r2SCAN meta-GGA predicts that TlZrTe2 in P63/mmc has a formation energy of -0.78 eV per atom.
r2SCAN meta-GGA gives KAl(CO3)2 in R-3 a formation energy of -2.09 eV per atom.